Formula  System  Functional  Remark  Result
180° wall with an (110) wall plane in the polar o-phase (Pca2_1) of HfO2  with the tetragonal pattern reversed and the polar layers in register  r2SCAN+rVV10  not checked against measurements; the true top may be higher  barrier for the whole wall to move one step (with oxygen crossing the cation plane) 47.7 mJ/m²; field that removes the barrier for the whole wall to move at 0 K (with oxygen crossing the cation plane) 5.8 MV/cm
180° DW on (10-10) in wurtzite-type BN  IDB* in the zigzag configuration  r2SCAN+rVV10  not checked against measurements; the path didn't fully converge  barrier for the whole wall to move one step 1618.4 mJ/m²; field that removes the barrier for the whole wall to move at 0 K 64 MV/cm
(100)-oriented 180° domain wall in tetragonal PbTiO3  biaxially strained by -2% in the plane perpendicular to the polarization  HSE06 on r2SCAN+rVV10 geometries  not checked against measurements; may not be converged with the cell's length  barrier for the whole wall to move one step 461.7 mJ/m²
the 180° domain wall on (100) in tetragonal BaTiO3  at -1.5% biaxial strain across the polar axis  LDA on r2SCAN+rVV10 geometries  not checked against measurements; may not be converged with the cell's length  barrier for the whole wall to move one step 91.4 mJ/m²
180° wall with an (100) wall plane in the polar o-phase (Pca2_1) of ZrO2  model with retained tetragonal pattern and half-cell polar-layer offset, -1% biaxial strain perpendicular to the polarization axis  HSE06 on r2SCAN+rVV10 geometries  not checked against measurements; no true barrier, as the top lies below an end in this method  barrier for the whole wall to move one step (with oxygen staying in its cation tetrahedron) -2.7 mJ/m²